Be+Sn co-substituted rocksalt AlN (cation-site fractions: 25% Be, 25% Sn), relaxed lattice parameters and positions (zero stress), one Al24Be12Sn12N48 SQS, no configurational averaging; r²SCAN+rVV10 (remark: the same calculation in HSE06 missed its lab check); calculated band gap (counting any defect levels): 2.88 eV